When vacant O site in amorphous InGaZnO₄ (270 K/ps quench) (N = 168 atoms, sample 1) is calculated with HSE06 (remark: a learned potential made the glass; not checked against measurements; the highest saddle's energy is only estimated; corrected for the glass's own relaxation), the macroscopic migration barrier, highest saddle on the easiest long-range path minus deepest-site energy, q = +2 is 1.66 eV.